DFT results

Measurements on bulk CuInS2 (chalcopyrite, I-42d) find a band gap of 1.53 eV.
Task: estimate the DFT-PBEsol result for the (110) facet of roquesite (CuInS2) (5.9 Å thin film).
Answer: calculated minimum vertical band gap 0.901 eV